Calculated properties

r2SCAN+D3(BJ) gives C2HgN2Se2 in P21/c (remark: without LO-TO splitting) a highest optical phonon frequency at Γ of 2192 cm^-1.